Computed values

β-tin silicon / SCC-DFTB (tight binding) / electronic DOS in a window of about ±0.4 eV centered on the Fermi energy: 0.403 states/eV per atom